Simulation summary

| crystal | space group | case | theory | remark | result |
|---|---|---|---|---|---|
| isolated Li⁰–Au⁰ atom pair | - | lowest electronic state found, head-on collision, by centre-of-mass energy | scalar-relativistic MP2 | not checked against measurements | classical turning point at 1000 eV 0.358 Å; classical turning point at 3000 eV 0.2238 Å |
| bimolecular gas-phase abstraction step SiH3 + InCl3 → SiH3Cl + InCl2 | - | - | PBE0-D3(BJ)//ωB97X-D3(BJ) | - | enthalpy of reaction at 298 K -96.5 kJ/mol |
| bare amorphous Al2O3 | - | surface O atom (bonded to 2 Al; 3.7 Å below the adsorbate-free surface's top heavy atom) beside reacted H2O (split into OH (on Al) and H (on O)), coverage 0.90 per nm² | HSE06 ΔSCF on r²SCAN+rVV10 geometries | one small patch, and a learned potential made the glass; other products may be lower | O 1s XPS binding energy referred to the vacuum level of the surface before adsorption and calibrated to a single measured peak 535.48 eV; O 1s BE shift from the substrate signal -1.34 eV |
| Al1 Rh1 | Pm-3m, No. 221 | copper on a rhodium site at an antiphase domain boundary lying on (110), with a shift of 1/2[1-11], after sliding sideways from the ideal structure | PBEsol on r²SCAN geometries | not checked against measurements | segregation energy at the site closest to the fault plane (negative = bound) -0.771 eV |
| amorphous-phase InGaZnO4 | - | O atom (bonded to 4 Zn; 3.41 Å from the defect) at an O vacancy (charge 0; the missing O was bonded to 2 Ga and 1 Zn; nearest metals In at 2.1 Å, Zn at 2.1 Å, Ga at 2.2 Å, Ga at 2.9 Å and In at 3.2 Å) | LAK on r²SCAN geometries | such values missed their lab check; a learned potential made the glass | C_Q (e²qQ/h) of ¹⁷O 1.78 MHz |
| diamond cubic Si | Fd-3m | interstitial Pt, neutral, 1e20 defects/cm³, 300 K, relaxation-time approximation | HSE06 (partly with r²SCAN force constants) + T-matrix and Boltzmann transport | the same calculation in r2SCAN missed its lab check; from a small supercell, whose images affect the defect strongly; rough, as an atom is too loosely held to be harmonic | phonon frequency at 50% thermal conductivity accumulation 2.9 THz; Λph at 50% cumulative κph 120 nm |
| amorphous In-Ga-Zn-O (In:Ga:Zn = 5:1:3) | - | Zn atom (bonded to 4 O; 3.56 Å from the defect) at interstitial H (charge -1; as H on metal; nearest metals In at 1.8 Å, Zn at 1.9 Å, In at 2.7 Å, Zn at 2.8 Å and Zn at 3.6 Å) | r²SCAN | not checked against measurements; a learned potential made the glass; usually not the lowest form at this charge; without the cell's charged background, about 0.2 eV higher per unit of positive charge; with the core hole its sign may differ | initial-state chemical shift of the Zn 1s binding energy from its mean in the defect-free film -0.35 eV; ΔEB(Zn 1s, initial state) with respect to the same site in the defect-free cell -0.20 eV |
| amorphous In-Ga-Zn oxide (In:Ga:Zn = 2:1:2) | - | O atom (bonded to 1 In, 1 Ga and 2 Zn; 2.96 Å from the defect) at an O vacancy (charge 0; the missing O was bonded to 1 In and 3 Zn; nearest metals Zn at 1.5 Å, Zn at 1.6 Å, In at 2.0 Å, Zn at 3.1 Å and Ga at 3.6 Å) | LAK on r²SCAN geometries | such values missed their lab check; a learned potential made the glass | C_Q (e²qQ/h) of ¹⁷O -2.08 MHz |
| Al | Fm-3m, No. 225 | Ti-F complex (substitutional Ti and off-center substitutional F on two Al sites), 108-site supercell, 4.19 Å apart, on lattice sites 2.82 Å apart, sharing no host neighbours, F beside 3 Al | r²SCAN | - | shortest F-Al interatomic distance 1.94 Å; distance of the fluorine atom from its nominal lattice position 1.58 Å |
| C | Fd-3m, No. 227 | C primary knock-on atom (PKA), bonded to 4 C, 184-atom cell at 0 K, kicked about 3° off [100], 52° from pointing at a bonded neighbour, on a line that passes 0.2 Å from the C atom 3.5 Å ahead | r²SCAN molecular dynamics | not checked against measurements; from the kinematics of one head-on collision with a free atom | E_min of Xe ions to transfer Ed (any surviving defect) 101 eV; knock-on threshold Eth (incident electron energy, any stable defect) 149 keV |
| clean (100) surface of TiN | - | (benzene)(1,3-cyclohexadiene)ruthenium adsorbed, 1.16 nm² cell | transition-state theory on optB88-vdW//r²SCAN+rVV10 | not checked against measurements; the adsorbed molecule has a nearly broken bond | Arrhenius parameter Ea of molecular desorption at 250 °C 1.10 eV; log10 k_des (k_des in s⁻¹) for desorption of the intact molecule at 150 °C 5.4; log10 k_des (k_des in s⁻¹) for desorption of the intact molecule at 250 °C 8.0; log10 k_des (k_des in s⁻¹) for desorption of the intact molecule at 350 °C 9.6; log10 k_des (k_des in s⁻¹) for desorption of the intact molecule at 450 °C 10.8 |
| gas-phase dissociative ionization e⁻ + WOCl4(PMe3) → WOCl3(PMe3)⁺ + Cl + 2 e⁻ | - | - | PBE0-D3(BJ)//ωB97X-D3(BJ) | not checked against measurements | thermochemical threshold at 0 K 9.50 eV |
| MoO2Br2 on the (110) surface of molybdenum precovered with 23.2 boron atoms per nm² | - | 1.12 nm² cell | optB88-vdW//rev-vdW-DF2 | the same calculation in rev-vdW-DF2 missed its lab check on clean surfaces; it may split as it lands; it binds differently on the clean surface | adsorption energy penalty vs. the clean surface (positive = weaker binding) 4.72 eV |
| the reactant complex of the gas-phase reaction Ru(C2H5)Cp(CO)2 + Si(OH)4 → Ru(OSi(OH)3)(C2H5)(CO)2 + CpH | - | singlet; second reactant: a molecular model of a silanol, in a model with no Si-H; surface modeled: silica | ωB97M-V//ωB97X-D3(BJ) | not checked against measurements | H_rel (298 K, separated reactants as zero) -26.5 kJ/mol |
| methyl-functionalized amorphous SiO2 (model of SiOCH) with 2.8 Si-CH3/nm² and 1.4 OH/nm² | - | reaction C3H9Si* + H2 → C3H10Si + H* at a full inhibitor layer of (diethylamino)trimethylsilane (bound by SiMe3(NEt2) + H* → SiC3H9* + C4H11N; 0.7 per nm²), 1.45 nm² cell | r²SCAN+rVV10 | one patch of a glass that a learned potential made; the slab may have a lower form | partial charge of the reacting O atom at the transition state from Bader analysis -1.56 e; partial charge of the reacting Si atom at the transition state from Bader analysis 2.95 e |
| sinoite (Si2N2O) | - | silicon vacancy defect (Vac_Si), charge -1, spin 1/2, about C1 symmetry, nucleus: Si with 2 O at 1.66 to 1.81 Å and 3 N at 1.81 to 2.01 Å, part of the defect, 3.55 Å from the atom with the most spin | HSE | this charge is never the stable one; the isotropic part lacks core polarization | ²⁹Si A-tensor principal component of least magnitude -0.26 MHz; ²⁹Si principal hyperfine coupling constant (intermediate in magnitude) 0.62 MHz; largest-magnitude principal value of the ²⁹Si hyperfine tensor 0.71 MHz |
| orthorhombic NiSi | Pnma, No. 62 | complex of a nickel vacancy defect and gold substituting for nickel (Vac_Ni–Au_Ni), in the lowest form on its migration path | r²SCAN | a rival form or path lies close; not checked against measurements | lowest principal elastic dipole moment (positive sign: defect expands the lattice) 7.0 eV; middle principal value of the elastic dipole tensor Pij (positive = expands the crystal) 7.1 eV; P1 (elastic dipole principal values ordered P1 ≥ P2 ≥ P3, positive for dilatation of the crystal) 7.2 eV |
| vitreous Hf2Si2O5N2 | - | reaction Hf-N + H2O → Hf-OH + H-N of one molecule with one Hf-N bond, at one 2.17 Å bond picked as typical, with the attacked Hf bonded to 3 N and 5 O, and the leaving N to 1 Si and 3 Hf at angles of 90°, 109° and 125° to the bond, at the transition state | r²SCAN+rVV10 | a learned potential made the glass; other bonds change too; the attacked bond doesn't fully break; a higher saddle may lie on the way | imag. freq. (rest of host fixed) 546 cm-1; separation between the Hf under attack and the departing N 2.33 Å; distance between the attacked Hf and the O of the molecule 2.35 Å; distance between the O of the molecule and the transferred H 1.19 Å; N(leaving)–H(transferred) distance 1.29 Å |
| C adlayer on the Al-terminated Al3Ti(110) surface | - | 1.4 nm² cell | rev-vdW-DF2 | not checked against measurements; the surface itself rearranges; at best metastable in rev-vdW-DF2; lies above a mixture of thinner and denser layers in rev-vdW-DF2 | mean energy of formation per adsorbate from CH4(g) and H2(g) at 6.4 per nm² 1.90 eV |
| clean C54-TiSi2(001) surface | - | reaction Hf(NMe2)4 → Hf(NMe2)3* + NMe2* (Hf(NMe2)4 = tetrakis(dimethylamido)hafnium) at a full inhibitor layer of trimethoxy(propyl)silane (bound by Si(nPr)(OMe)3 → SiC5H13O2* + CH3O*; 1.3 per nm²), 1.57 nm² cell, gas at 10 Pa | transition-state theory on rev-vdW-DF2//r²SCAN+rVV10 | not checked against measurements; from a constrained structure, not a true saddle; the slab has a lower form; with estimated vibrations | log10(k/s⁻¹) from the adsorbed state at 250 °C -10.8 |
| bare RuAl (110) substrate | - | F atom (bonded to Al and Ru of the surface) of reacted WF6 (split into F4W (on Al and Ru) and 2 × F (on Al and Ru)), coverage 1.00 per nm² | r²SCAN ΔSCF on r²SCAN+rVV10 geometries | not checked against measurements; other products may be lower | F 1s core-level shift (CLS) from F bound to W in gas-phase WF6 after conversion to the vacuum scale by adding the adsorbate-free surface's work function -4.43 eV; initial-state part of BE(F 1s) + Φ(adsorbate-free surface) − BE(1s of W-bonded F in WF6 gas) -1.80 eV; electronic relaxation part of the work-function-corrected fluorine 1s XPS shift vs. F attached to W in WF6 vapour (Φ of the adsorbate-free surface added) -2.63 eV |
| amorphous-phase Ga2O3 | - | Ga atom (neighbours O at 1.92, 1.94, 1.98 and 2.02 Å; H at 1.58 Å; nearest metal Ga at 3.00 Å; 1.58 Å from the defect) at interstitial H (charge -1; as H on metal; nearest metals Ga at 1.6 Å, Ga at 2.5 Å, Ga at 2.6 Å, Ga at 2.8 Å and Ga at 3.7 Å) | LAK on r²SCAN geometries | such values missed their lab check; a learned potential made the glass; usually not the lowest form at this charge; includes a lasting rearrangement of the glass | nuclear quadrupole coupling constant C_Q of ⁷¹Ga -34.5 MHz; quadrupole asymmetry parameter η 0.59 |
| Hf1 O4 Zr1 | Pc, No. 7 | complex of an interstitial hydrogen atom and carbon substituting for oxygen (H_i–C_O), polar orthorhombic phase, Hf and Zr in alternate (001) planes, charge -1, at a 4-fold site of O, C1 symmetry | PBEsol at r²SCAN's lattice | - | length of the defect's C-H bond 1.118 Å |
| reaction IrH(PF3)4(g) + 23/2 H2O(g) → Ir(s) + 23/4 O2(g) + 4 PH3(g) + 12 HF(g) | - | - | RPBE//rev-vdW-DF2 | this method missed its lab check, putting depositions too far uphill | ΔE_rxn (electronic) 32.93 eV; ΔrG at 200 °C, pi = 1 bar for every gas 25.04 eV; ΔrG at 300 °C, pi = 1 bar for every gas 23.70 eV; ΔrG at 400 °C, pi = 1 bar for every gas 22.35 eV |
| hydroxylated monoclinic HfO2(-111) slab carrying 2.3 bridging and 2.3 terminal OH groups per square nanometer | - | band of the symmetric C-O stretch of O bonded to C and Hf (mixed with the C-C stretch of C bonded to C and two O; skeletal bend at C bonded to C and two O; one mode per cell) at the reacting site after the step OH* + CF3COOH → O2CCF3* + H2O, 1.3 nm² cell | r²SCAN+rVV10 | such values missed their lab check in r2SCAN+rVV10; the product may have lower forms | ν̃_harm 1462 cm-1; harmonic frequency ω of the deuterated analog (D for H) 1462 cm-1 |
| wurtzite AlN co-doped with Mg (16.7% of cation sites) and Ta (8.33% of cation sites) | - | (0001) film at -3% biaxial strain, one quasi-random Al36Mg8Ta4N48 cell, lowest unconstrained path found for polarization reversal in 48 formula units | r²SCAN+rVV10 | not checked against measurements | ΔEsw (switching barrier) 93.6 meV per formula unit |
| coincidence interface of Al-terminated θ-CuAl2(001) with two sheets of graphene | - | matched at 3:20 surface cells, rotated by 15°, graphene strained by 3.5% and -0.4% | rev-vdW-DF2 | the same calculation in r2SCAN missed its lab check; an idealized interface; the partner is strained, as a thick film wouldn't be; a lower structure may exist | interfacial work of adhesion 0.34 J/m² |
| TiO2 in the rutile structure with Si occupying 1 of the Ti sites in 8 formula units | - | (110) film at -2% biaxial strain, space group C2/m, the ideal rutile cell's axes a ≤ b | DFT-LDA | the same calculation in r2SCAN+rVV10 missed its lab check; for one orientation of the dopants; r2SCAN+rVV10 missed a lab check of how strain shifts anatase's soft mode; undoped rutile TiO2 comes out much too soft | soft-mode wavenumber along a 86 cm-1; soft TO mode frequency for E ∥ b 86 cm-1; soft-mode wavenumber along c 245 cm-1; soft-mode dielectric strength normalised to the sum over all polar phonons (E ∥ a) 0.20; soft-mode fraction of the ionic dielectric constant along b 0.20; c-axis soft-mode contribution normalized to the c-axis ionic dielectric constant 0.18 |
| amorphous Si3N4 with 4.3 NH2 and 4.3 NH per nm² | - | reaction [C5H7O2]* + HfCpCl3 → Cl* + [C5H7O2]Hf(C5H5)Cl2 (HfCpCl3 = trichloro(cyclopentadienyl)hafnium) at a full inhibitor layer of acetylacetone (enol) (bound by Hacac + NH2* → C5H7O2* + NH3; 3.4 per nm²), 1.16 nm² cell, gas at 10 Pa | transition-state theory on ωB97M-V//r²SCAN+rVV10 | not checked against measurements; from a constrained structure, not a true saddle; its edge-sharing tetrahedra may be unusually reactive; one patch of a glass that a learned potential made; the slab has a lower form; with estimated vibrations | Arrhenius activation energy of the surface reaction starting from the adsorbed state at 250 °C 4.30 eV; log10(k/s⁻¹) from the adsorbed state at 250 °C -28.3; log10 of the reaction probability per surface collision at 250 °C -37.9 |
| AbA/BaB/AcA/BaB/AbA-stacked 5-layer WS2 | - | sites lettered from the bottom, anions in capitals | HSE06 on r²SCAN+rVV10 geometries | not checked against measurements | average electrostatic potential at the atoms of layer 2 relative to those of layer 1 (layers numbered from the bottom) 6.4 mV; average electrostatic potential at the atoms of layer 3 relative to those of layer 2 (layers numbered from the bottom) -48.5 mV; average electrostatic potential at the atoms of layer 4 relative to those of layer 3 (layers numbered from the bottom) 48.5 mV; average electrostatic potential at the atoms of layer 5 relative to those of layer 4 (layers numbered from the bottom) -6.4 mV |
| gaseous NHF⁻ | - | triplet, in loosely held pieces, anion of: fluorohydridonitrogen | ωB97X-D3(BJ) | - | N–H distance 1.097 Å; N–F distance 2.605 Å; angle F-N-H 0 deg |
| aqueous conversion of [Co(H2PO4)(H2O)5]²⁺ (octahedral, singlet, ligand bound by 1 phosphoryl O, protonated at phosphoryl O ×2) to [Co(H3PO4)(OH)(H2O)4]²⁺ (octahedral, quintet, ligand bound by 1 phosphoryl O, protonated at phosphoryl O ×3) | - | balanced by liquid water; ligand, in any protonation state: phosphate | LC-ωPBE-D3(BJ)/SMD//B3LYP-D4 with no outer waters | not checked against measurements | standard free energy change ΔG° at 25 °C 33.9 kJ/mol |